r2SCAN+rVV10 predicts that a shorted capacitor of polar (Pca21) Hf0.5Zr0.5O2 (001) between Mo(110) electrodes (8 cation planes thick, ordered alloy, bcc Mo strained to fit the film, abrupt single-domain model, polarization counted from cubic fluorite, with Pt in place of the metal of the electrode's first plane at its top interface, polarized toward the top interface, at the interface that the polarization points away from) (remark: not checked against measurements; an electrode reconstructed) has an areal density of contacts from the film's Zr to the electrode's Mo of 12.6 per nm², a shortest length of contacts from the film's Zr to the electrode's Mo of 2.98 Å and a mean length of contacts from the film's Zr to the electrode's Mo of 3.40 Å.